{"formula": "La2Pt3AgGa4", "sg": "P-4m2", "xc": "r²SCAN", "remark": "metallic, and in good metals electrons carry most of the heat", "bulk/shear modulus ratio": 4.89, "P-wave velocity VP [km/s]": 3.79, "speed of sound (transverse waves) [km/s]": 1.52, "vm [km/s]": 1.72, "Debye temp. [K]": 189, "κL,min [W m-1 K-1]": 0.52}